{"compound": "FeRh3Al2", "space_group": "P4/mmm", "method": "DFT (r2SCAN)", "total magnetic moment per atom [μ_B/atom]": 0.7}